DFT results

compound	space group	system	theory	remark	result
4H-silicon carbide	-	Si self-interstitial, 4H polytype, charge -2, C1 symmetry, local vibrational mode: the highest of 4 found about its light atoms, mostly of atoms other than the defect's Si	r²SCAN	further local modes may be missing; may lie within the host's longitudinal optical band	squared amplitude of the normalized mass-weighted eigenvector on a C atom 1.89 Å from the defect Si 0.46; modal KE fraction (nearby C, higher value of 2) 0.08; fraction of the mode's kinetic energy on a nearby C atom (smaller contribution of 2 such atoms) 0.08; fractional contribution to the mode kinetic energy from a Si atom in the neighbourhood of the defect 0.07; squared amplitude of the normalized mass-weighted eigenvector on a C atom 1.82 Å from the defect Si 0.05; squared amplitude of the mode's normalized mass-weighted eigenvector on one Si atom 2.38 Å from the defect's Si 0.03
monoclinic hafnium oxide	-	Sn-on-Hf substitution paired with H in an interstitial position, charge -1, C1 symmetry, local vibrational mode: the highest of 3	r²SCAN	-	proportion of the vibrational mode's kinetic energy localised on the hydrogen of the defect 0.97
α-quartz SiO2	P3221	B on Si's site next to C on O's site, charge +1, C1 symmetry, local vibrational mode: the 3rd highest of 4	r²SCAN	-	proportion of the vibrational mode's kinetic energy localised on the boron of the defect 0.38; fractional contribution to the kinetic energy of the mode from one oxygen atom located 1.34 Å from the defect boron 0.26; fractional contribution to the kinetic energy of the mode from one oxygen atom located 1.33 Å from the defect boron 0.21; proportion of the vibrational mode's kinetic energy localised on the carbon of the defect 0.05; fractional contribution to the kinetic energy of the mode from one oxygen atom located 1.28 Å from the defect carbon 0.03; angle of the mode eigenvector to the crystallographic c axis at the defect's boron atom 19 °
silicon	-	C substitutional paired with a N substitutional, charge 0, C3v symmetry, local vibrational mode: the 2nd highest of 2, 2-fold degenerate	r²SCAN	-	proportion of the vibrational mode's kinetic energy localised on the nitrogen of the defect 0.79; kinetic energy fraction of the mode localized on the larger contributor of the 2 Si neighbors at 1.83 Å from the defect N 0.07; mode KE fraction on one Si at 1.83 Å from defect N (lower of 2 values) 0.07; squared amplitude of the normalized mass-weighted eigenvector on a Si atom 1.84 Å from the defect N 0.07
wurtzite GaN	P63mc	Si on Ga's site next to interstitial H, charge 0, Cs symmetry, local vibrational mode: the 4th highest of 11	r²SCAN	may lie within the host's longitudinal optical band	KE(N)/KE(mode) for N at 1.82 Å from defect Si (maximum over 3 such atoms) 0.32; proportion of the vibrational mode's kinetic energy localised on the silicon of the defect 0.20; proportion of the vibrational mode's kinetic energy carried by an N neighbour 1.82 Å away from the Si of the defect (2nd greatest share of 3 such neighbours) 0.08; kinetic energy distribution (KED) fraction for the 3rd most contributing of 3 N atoms located 1.82 Å from the defect Si 0.04; fractional contribution to the mode kinetic energy from a N atom in the neighbourhood of the defect 0.03; angle of the mode eigenvector to the crystallographic c axis at the defect's silicon atom 52 °